At the r2SCAN+rVV10 level, ZnBa2Sb2 [Cmc2_1, #36] (at 300 K) shows a lattice thermal conductivity (a) of 1.2 W/(m K), a lattice thermal conductivity (b) of 0.52 W/(m K) and a lattice thermal conductivity (c) of 0.79 W/(m K).